compound	space group	theory	remark	result	experiment
rhombohedral ordered BeZnS$_{1.25}$Se$_{0.75}$	R3m	DFT-PBEsol	-	electron band mass 0.26 mₑ	-
GeO2	I41/amd	HISS	-	calculated band gap 6.1 eV	GeO2 (rutile, P42/mnm): band gap 4.68 eV
orthorhombic BaCaPbBi	Pmmm	DFT-PBEsol	-	S-wave velocity of the polycrystalline material 1.555 km s⁻¹; Debye temperature (elastic) 160.5 K	-
cubic MgTiZn$_2$	Fm$\bar{3}$m	DFT-r2SCAN	doubtful: two programs disagree under PBEsol	bulk resistivity at room temperature 18 μΩ·cm	-
rhombohedral CsNa$_2$BiF$_6$	R3	DFT-r2SCAN	-	softest optical mode frequency at q = 0 (negative if unstable) 64.94 1/cm	-
tetragonal CsNaPdH$_2$	I4mm	r2SCAN+D3(BJ)-ATM	-	softest optical mode frequency at q = 0 (negative if unstable) -27.97 1/cm	-
KRbAl2Te4	P2/m	DFT (LDA)	-	cell volume per atom 33 Å^3/atom	-
HfTiSi2	Pmn21	DFT-PBEsol	-	density of states N(E) averaged over approximately E$_F$ ± 0.2 eV 0.271 states/eV per atom	-